Formula & Symmetry & Case & Theory & δ(Sn) relative to CaSnO$_{3}$ or SnO$_{2}$ [mm/s] & ΔE$_{Q}$(Sn) [mm/s] & Main component V$_{zz}$ of the EFG tensor at Sn [×10²¹ V/m²] & EFG asymmetry parameter η at the Sn site \\
\hline
NiPtCuSn intermetallic & Pmmm, no. 47 & 119Sn Mössbauer parameters & r²SCAN & 1.37 & 0.36 & -4.37 & 0.09 \\
SnBiAsS & Pmm2 & 119Sn Mössbauer spectrum & r2SCAN+rVV10 & 3.39 & 1.02 & -12.2 & 0.23 \\
Ti6VSn & Amm2 & 119Sn Mössbauer spectrum & r²SCAN & 1.52 & -0.22 & 2.69 & 0.22 \\
Mn$_{5}$Rh$_{6}$Sn intermetallic & Immm, no. 71 & 119Sn Mössbauer parameters & r²SCAN & 1.32 & 0.08 & -0.98 & 0.36 \\
Fe$_{2}$HfSn intermetallic & Fm-3m, no. 225 & 119Sn Mössbauer parameters & r²SCAN & 1.21 & -0.04 & 0.44 & 0.00 \\
strontium tin sulfide SrSnS$_{3}$ & R-3, no. 148 & 119Sn Mössbauer parameters & r2SCAN+rVV10 & 1.06 & 0.05 & -0.55 & 0.00 \\
zirconium tin carbide Zr$_{5}$Sn$_{3}$C & P6$_{3}$/mcm, no. 193 & 119Sn Mössbauer parameters & r²SCAN & 1.73 & 1.39 & -15.3 & 0.78 \\
Ti3Pd2Sn3 & P-62m & 119Sn Mössbauer spectrum & r²SCAN & 1.79 & 1.20 & -14.5 & 0.11 \\
tin bromide SnBr$_{4}$ & P2$_{1}$/c, no. 14 & 119Sn Mössbauer parameters & r2SCAN+rVV10 & 1.23 & 0.06 & -0.61 & 0.85 \\
SnGe$_{2}$Se$_{2}$S & Cmc2$_{1}$, no. 36 & 119Sn Mössbauer parameters & r2SCAN+rVV10 & 3.29 & -0.99 & 11.4 & 0.51 \\
SnH$_{2}$F$_{4}$ & Cc, no. 9 & 119Sn Mössbauer parameters & r2SCAN+rVV10 & 3.77 & 1.97 & -23.2 & 0.37 \\
Nb$_{12}$In$_{3}$Sn intermetallic & Pmmm, no. 47 & 119Sn Mössbauer parameters & r²SCAN & 1.41 & -0.04 & 0.40 & 0.95 \\